Q: What does PBE+D3(BJ) give for Be2I3Br (#8)?
A: The average nearest-neighbor distance around Br (CN = 2) is 2.192 Å and the average nearest-neighbor distance around I (CN = 2) is 2.412 Å.